DFT results

At the PET-MAD, on structures that it relaxed and DFT didn't level, a Pb<sub>3</sub>Rh<sub>8</sub>Sc<sub>6</sub>(100) slab [P4/mmm, #123] (remark: on the Sc7Rh8Pb2 side of (100), with the saddle 0.84 eV below the gas) shows a barrier to splitting gaseous H2O by a learned potential, which relaxed the structures of 0.00 eV.

At the PET-MAD, on structures that it relaxed and DFT didn't level, a Bi<sub>3</sub>In<sub>5</sub>O(001) slab [I4/mcm, #140] (remark: on the In side of (001), with the saddle 0.28 eV below the gas) shows a barrier to splitting gaseous H2O by a learned potential, which relaxed the structures of 0.00 eV.